Simulation summary

crystal	symmetry	system	method	result
HfC	Fm-3m	Mn migration by the vacancy mechanism, on Hf's site, paired with a vacancy of Hf	r2SCAN	Bader charge of Mn (at the transition state) 0.93 e; magnetic moment of Mn (at the transition state) 2.63 μB; relaxation volume (at the transition state) 5.5 Å³; shortest Mn-C distance (at the transition state) 1.86 Å
ditungsten carbide	P3̄1m, #162	Mn on the C site, lowest-energy inequivalent site	r2SCAN	Bader charge of Mn -0.23 e; magnetic moment of Mn 0 μB; relaxation volume 8.7 Å³; shortest Mn-W distance 2.21 Å
OsAl	Pm-3m	Mn migration by the vacancy mechanism, on Al's site, paired with a vacancy of Al	r2SCAN	Bader charge of Mn (at the transition state) -0.05 e; magnetic moment of Mn (at the transition state) 3.18 μB; relaxation volume (at the transition state) 3.4 Å³; shortest Mn-Al distance (at the transition state) 2.39 Å; shortest Mn-Os distance (at the transition state) 2.62 Å
ZrC (zirconium(IV) carbide)	Fm-3m, no. 225	Mn at the C position	r2SCAN	Bader charge of Mn -0.46 e; magnetic moment of Mn 3.90 μB; relaxation volume 13.5 Å³; shortest Mn-Zr distance 2.58 Å; shortest Mn-C distance 3.32 Å